Simulation summary

| formula | symmetry | method | volume per atom [Å³ per atom] |
|---|---|---|---|
| Pd$_{2}$In$_{3}$ | P4/mbm, tetragonal | PBEsol | 18.9 |
| CsKNa$_{2}$Te$_{2}$ | P2$_{1}$/m, monoclinic | r2SCAN | 38.0 |